{"formula": "HfTaSe2Te2", "sg": "P2/m", "case": "2D sheet, 3 layers", "xc": "DFT-LDA", "electron work function [eV]": 4.87}
{"formula": "intermetallic Ag3Al", "case": "(11-20)-oriented slab, about 9 Å thick, with Zn for the outermost Ag", "xc": "HSE06 hybrid DFT", "electron work function [eV]": 4.12}
{"formula": "CsC2N2I3", "sg": "Pmmn", "case": "Si substituting for N, 1 in 8", "xc": "HSE06 hybrid DFT", "computed widest band gap in the vicinity of the Fermi level [eV]": 1.861, "computed E_LUMO − E_HOMO [eV]": 1.182, "total magnetic moment per cell [μ_B]": 1, "largest on-site spin moment [μ_B]": 0.288}
{"formula": "TiMnSb", "sg": "P63/mmc", "case": "(11-20) surface, 9.0 Å film", "xc": "DFT (PBEsol)", "remark": "doubtful", "electron work function [eV]": 4.23}
{"formula": "iron titanium silicide (Fe4TiSi3)", "sg": "P4/mmm", "xc": "r2SCAN meta-GGA", "a-axis lattice constant [Å]": 3.924, "length of lattice vector c [Å]": 5.551}
{"formula": "intermetallic Sr2Cu3Al6(10-10) surface", "sg": "P-62m", "case": "13.4 Å film", "xc": "HSE06 hybrid DFT", "electron work function [eV]": 2.91}
{"formula": "Pd4AgO8", "sg": "C2/m", "xc": "r2SCAN+D3(BJ)", "N(E) within ~0.4 eV of E_F [states/eV per atom]": 0.520}
{"formula": "intermetallic ZrNi2In5(100) surface", "sg": "I4/mmm", "case": "6.5 Å film", "xc": "DFT (PBEsol)", "surface energy γ [J m-2]": 1.15}
{"formula": "Cd4Hg2Se5Te", "sg": "P3m1", "case": "point defect Ga_Hg (site 2 of 2), 1 in 6", "xc": "BLYP+D3", "remark": "doubtful: it includes the strain energy of another functional's geometry", "substitution energy [eV]": -0.75}
{"formula": "intermetallic HfNbSn", "sg": "I4/mmm", "xc": "rMS-RPBEl", "remark": "doubtful: it includes the strain energy of another functional's geometry", "enthalpy of formation [eV per atom]": -0.36}
{"formula": "Ga3N2P(110) surface", "sg": "Cmc2_1", "case": "10.2 Å film", "xc": "TASK", "electron affinity [eV]": 3.12}
{"formula": "barium strontium titanium oxide (BaSr5TiO8)", "sg": "P1", "case": "close pair", "xc": "SOGGA", "binding energy E_b of the defect pair (negative for attraction) [eV]": -0.095}
{"formula": "intermetallic Ca2AgAl7", "sg": "P4mm", "case": "point defect Mg_Ag, 1 in 4", "xc": "HSE06 hybrid DFT", "remark": "doubtful", "substitution energy [eV]": 0.94}
{"formula": "intermetallic Ni2AgCuIn8(110) surface", "sg": "P422", "case": "13.9 Å film", "xc": "BEEF-vdW", "N(E) within ~0.2 eV of E_F [states/eV per atom]": 0.508}
{"formula": "Ta3Ru4Al", "sg": "R-3m", "case": "(11-20) surface, 4.4 Å film", "xc": "r2SCAN+rVV10", "electron work function [eV]": 4.59}
{"formula": "VTeSe4", "sg": "C2/m", "case": "2D sheet, 2 layers", "xc": "r2SCAN+D3(BJ)", "magnetic moment per atom [Bohr magnetons per atom]": 0.18}
{"formula": "Zr2PS2", "sg": "R-3m", "case": "2D sheet, 1 layer", "xc": "BEEF-vdW", "cleaving energy [J m-2]": 0.24}
{"formula": "intermetallic ScZr2Au6", "sg": "C2/m", "case": "point defect Zr_Au^× (next to 5 Au, 1 Sc and 4 Zr), 27-atom cell", "xc": "vdW-DF-C09", "N(E) within ~0.4 eV of E_F [states/eV per atom]": 0.575}
{"formula": "Sn2PtS4Se2", "case": "neutral Se vacancy (next to 1 Pt and 2 Sn) in a sheet, 27-atom cell", "xc": "r2SCAN+SOC", "remark": "doubtful", "electron affinity [eV]": 4.90}
{"formula": "AgH3NBr(010) surface", "sg": "P2_1/m", "case": "8.9 Å film", "xc": "HISS", "computed energy gap [eV]": 4.29}
{"formula": "barium strontium platinum germanide (BaSrPtGe)", "sg": "R3m", "case": "point defect Al_Ge, 1 in 7", "xc": "r2SCAN meta-GGA", "N(E) within ~0.4 eV of E_F [states/eV per atom]": 0.718}
{"formula": "Ni3AgSn2Sb", "sg": "Cm", "case": "(010) surface, 8.2 Å film", "xc": "DFT (PBEsol)", "surface energy γ [J m-2]": 1.10}
{"formula": "barium indium oxide (BaIn2O4)", "sg": "Fd-3m", "xc": "r2SCAN meta-GGA", "a-axis lattice constant [Å]": 9.667, "mass density [g/cm^3]": 6.337, "average nearest-neighbor distance [Å]": 2.260, "average bond length from In to its 6 closest atoms [Å]": 2.228}
{"formula": "barium gadolinium oxide (Ba3Gd4O9)", "sg": "R3", "case": "point defect Vac_Gd^× (site 1 of 4), 32-atom cell, from the pure elements", "xc": "PET-OMat-S (machine-learned potential)", "formation enthalpy [eV]": 10.65}
{"formula": "Bi4Si3O12", "sg": "I-43d", "xc": "MACE-MPA-0+D3(BJ) (machine-learned potential)", "enthalpy of formation [eV per atom]": -2.26}
{"formula": "Au6AgSn8", "sg": "R-3", "case": "(0001) surface, 12.5 Å film", "xc": "N12", "computed energy gap [eV]": 0.00}
{"formula": "intermetallic LaIrNi2", "sg": "R3m", "xc": "HSE12s", "N(E) within ~0.4 eV of E_F [states/eV per atom]": 0.457}
{"formula": "lead cadmium sulfide (PbCd7S8)", "sg": "Amm2", "case": "point defect Vac_Cd^× (site 2 of 4), 32-atom cell, from the pure elements", "xc": "SCAN+rVV10", "remark": "doubtful: it includes the strain energy of another functional's geometry", "formation enthalpy [eV]": 3.04}
{"formula": "scandium vanadium boride (ScV2B6)", "sg": "P6/mmm", "case": "(10-10) face, 18.1 Å film", "xc": "HSE06 hybrid DFT", "electron work function [eV]": 5.59}
{"formula": "SnSi3Se8", "sg": "C2", "xc": "r2SCAN meta-GGA", "volume [Å^3/atom]": 28.1}
{"formula": "WSTe", "case": "2D sheet", "xc": "HLE16", "electron affinity [eV]": 5.00}
{"formula": "titanium zirconium molybdenum carbide (Ti2ZrMoC4)", "sg": "R3m", "case": "(11-20) face, 6.2 Å film", "xc": "r2SCAN+D3(BJ)", "electron work function [eV]": 3.49}